Simulation summary

GaAl3P4 (space group P-43m), Sb on Al's site, an ordered alloy | r2SCAN | Q_Bader(Sb), q = +2: 0.87 e | Q_Bader(Sb), q = +1: 0.81 e | Q_Bader(Sb), q = 0: 0.77 e
amorphous In-Ga-Zn-O (In:Ga:Zn = 1:2:1), Ga atom (bonded to 5 O; 3.39 Å from the defect) at an O vacancy with one H 3.5 Å away (charge -1; as H on metal; the missing O was bonded to 1 In and 2 Ga; the metals nearest to the vacant site are In at 1.5 Å, Ga at 1.7 Å, In at 2.6 Å, Ga at 2.9 Å and Ga at 3.2 Å) | r2SCAN (remark: not checked against measurements; a learned potential made the glass; metals trap two of the electrons, and in HSE06 such forms are almost never as stable as charge +1; without the cell's charged background, about 0.2 eV higher per unit of positive charge; with the core hole its sign may differ) | initial-state Ga 1s binding energy relative to the average for gallium in the defect-free film: -0.16 eV | initial-state Ga 1s core-level shift (CLS) from the same atom's binding energy in the pristine structure: -0.15 eV
CH3O adsorbed on Ir(111) with a precoverage of 7.8 CO nm⁻², periodic surface cell of 1.03 square nanometres | RPBE//rev-vdW-DF2 (remark: the same calculation in rev-vdW-DF2 missed its lab check on clean surfaces; the layer rearranges into a higher form than its reference, and a lower one may exist) | formation energy (gas-phase references: CH4, H2O, H2): 2.47 eV | shift in adsorption energy vs. the clean surface (positive if weaker): 0.49 eV
interstitial H in a non-crystalline In-Ga-Mg mixed oxide (In:Ga:Mg = 1:1:1 by moles of metal), N = 154 atoms, sample 2, EF − E_CBM = 0, with respect to ½H2 | DD-PBE0 (remark: a learned potential made the glass; the activation energy is too high, to judge by measurements on In-Ga-Zn oxides) | ΔEf(min) + ΔEm(long-range) for charge state +1: 1.10 eV
near-interface O vacancy in HfO2/Si(001), 2.7 Å into the amorphous HfO2 from interface 1, the upper (001) face of Si against HfO2, total charge 0, reaction: the O vacancy + H2 → 2 H on its cations | r2SCAN (remark: one path at one site in one model; the H2 is bound to the site; not checked against measurements) | EFS relative to neutral site + H2(g): -1.52 eV
α-cristobalite SiO2(101) with a single-silanol density of 4.9 nm⁻², band of the C-C stretch of CH bonded to two C and Hf (the lower in wavenumber of 2 such; one mode per cell) at the reacting site before the step O-Hf(C5H5)(NMe2)(OH)* + H2O → O-Hf(C5H5)(OH)2* + HNMe2 (earlier: HfCp(NMe2)3 binds at O-H and loses NMe2 as HNMe2, then H2O replaces the grafted group's NMe2 with OH, releasing HNMe2), slab model with a cell area of 1.6 nm² | PBEsol | average length of the stretching bonds: 1.419 Å
antiferrodistortive SrTiO3, interstitial hydrogen adjacent to a magnesium substitutional on titanium, charge 0, spin 1/2, about C1 symmetry, nucleus: O with 2 Ti at 1.92 to 2.05 Å and 2 Sr at 2.66 to 2.69 Å, 2.55 Å from the atom with the most spin | HSE06 (remark: this charge is never the stable one; some of the distortion may be the host's own) | PAW-sphere p spin population of the atom: 0.124 electrons
the reaction AlH3(N(CH3)3)* → AlH3* + N(CH3)3* on Al/Cu-terminated θ-CuAl2(101) | harmonic transition-state theory on optB88-vdW//rev-vdW-DF2 (remark: the same calculation in rev-vdW-DF2 missed its lab check on barriers; a bond is so stretched that an adsorbate may be little more than its pieces; the barrier may be far too high, as the path may not begin at the reactant's lowest pose; it probably has a faster way to split) | log10 of the rate constant of the forward reaction in s⁻¹ at 200 °C: 7.3 | log10 of the rate constant of the forward reaction in s⁻¹ at 300 °C: 8.4 | log10 of the rate constant of the forward reaction in s⁻¹ at 400 °C: 9.2
bare (111)-oriented aluminum surface, ordered monolayer of the alcohol C12H26O (R-OH → RO* + ½ H2, R = dodecyl), Γ = 4.84 molecules nm⁻², 1/cell | BEEF-vdW on rev-vdW-DF2 geometries (remark: this kind of calculation missed its lab check; such changes were mostly too negative; a thicker slab binds a little more weakly) | coating-induced work function change: -2.22 eV
beta-Si3N4, hafnium substitutional on silicon adjacent to a carbon substitutional on silicon, charge -3, spin 1/2, about C1 symmetry, nucleus: N with 3 Si at 1.69 to 1.81 Å, 2.67 Å from the atom with the most spin | HSE06 | nitrogen-14 hyperfine interaction tensor eigenvalue closest to zero: 12.2 MHz | principal component of A(¹⁴N) with the second-largest magnitude: 12.2 MHz | largest-magnitude principal value of the ¹⁴N hyperfine tensor: 16.3 MHz | core-polarization contribution to the ¹⁴N isotropic hyperfine coupling constant: -0.95 MHz
indium zinc oxide (amorphous, 5 In per 1 Zn), O atom (bonded to 3 In and 1 Zn; 2.60 Å from the defect) at an O vacancy with one H 2.8 Å away (charge -1; as H on metal; the missing O was bonded to 2 In and 1 Zn; the metals nearest to the vacant site are In at 1.8 Å, Zn at 1.9 Å, In at 2.5 Å, Zn at 2.7 Å and In at 3.6 Å) | r2SCAN (remark: not checked against measurements; a learned potential made the glass; it may ionize in a larger cell; metals trap two of the electrons, and in HSE06 such forms are almost never as stable as charge +1; without the cell's charged background, about 0.2 eV higher per unit of positive charge; with the core hole its sign may differ) | initial-state O 1s binding energy relative to the average for oxygen in the defect-free film: 0.43 eV | initial-state O 1s core-level shift (CLS) from the same atom's binding energy in the pristine structure: 0.19 eV
bare amorphous Al2O3, one impact of a neutral 35 eV Ar atom, incidence angle 0° from the normal, aiming point displaced 0.1 Å from the centre of the widest gap between the outermost atoms, closest approach of the incident line 0.60 Å to O 1.6 Å down and 1.78 Å to Al 1.7 Å down from the top, substrate temperature 0 K | r2SCAN molecular dynamics (remark: one trajectory, not a mean; a learned potential made the glass) | Ar projectile depth at deepest penetration (from the topmost host atom, positive downward): 2.44 Å | nearest approach of the impinging particle to any aluminum atom: 2.04 Å | nearest approach of the impinging particle to any oxygen atom: 1.59 Å | maximum recoil energy Er,max of Al slab atoms: 2.84 eV | maximum recoil energy Er,max of O slab atoms: 11.99 eV